[PBEsol, with HSE06's band energies] Rb3Ag3As2 (R-3m, #166) (remark: not converged): c-axis hole mobility (tetragonal, trigonal or hexagonal crystal) = 8 cm2/V·s, μh (best axis, full matrix elements) = 8 cm2/V·s
[PBEsol, with HSE06's band energies] CsErSe2 (R-3m, #166) (remark: not converged): c-axis hole mobility (tetragonal, trigonal or hexagonal crystal) = 6 cm2/V·s